Compound  System  Theory  Remark  Result
Si(100)-(2×1), with one H on each dimer atom  surface Si atom (bonded to 3 Si, and to Hf of the adsorbate; 0.2 Å above the adsorbate-free surface's top heavy atom) beside the adsorbed product of the step Si-H* + Hf(MeCp)2Me(OMe) → Si-Hf(MeCp)2(OMe)* + CH4, coverage 0.85 per nm²  HSE06 ΔSCF on r2SCAN+rVV10 geometries  its lab check passed, but had no case like this; the product may have lower forms  BE(Si 2p3/2) relative to E_vac of the surface prior to adsorption (single-line experimental calibration) 103.65 eV; Si 2p3/2 core-level shift with respect to the substrate line -0.27 eV
surface of dried amorphous SiO2, with exposed Si atoms under strain and 1.4 free OH per square nanometre  surface Si atom (bonded to 3 O, and to S of the adsorbate; 1.0 Å below the adsorbate-free surface's top heavy atom) beside reacted EtSH (split into C2H5S (on Si) and H (on O)), coverage 0.69 per nm²  r2SCAN ΔSCF on r2SCAN+rVV10 geometries  its lab check passed, but had no case like this; one small patch, and a learned potential made the glass; the surface is metastable, as it has a lower form; other products may be lower  BE(Si 2p3/2) relative to E_vac of the surface prior to adsorption (single-line experimental calibration) 108.42 eV; Si 2p3/2 core-level shift with respect to the substrate line -0.40 eV; initial-state term of ΔE_B(Si 2p3/2) relative to the substrate line -0.07 eV; final-state contribution to the Si 2p3/2 core-level shift relative to the substrate peak -0.33 eV